DFT results

Task: estimate the DFT-r2SCAN result for a-FeMoP (atomic ratio Fe:Mo:P = 68:10:22) (remark: a learned potential made the glass).
Answer: density ρ 7.383 g/cm3, average atomic coordination 12.1, mean bond distance 2.591 angstrom and energy of formation ΔE$_{f}$ -0.0922 eV/atom

Q: What does r2SCAN+rVV10 give for melt-quenched amorphous SbSe (remark: a learned potential made the glass)?
A: The density ρ is 5.423 g/cm3, the elastic modulus is 21.6 GPa, the average atomic coordination is 2.66 and the energy of formation ΔE$_{f}$ is -0.128 eV/atom.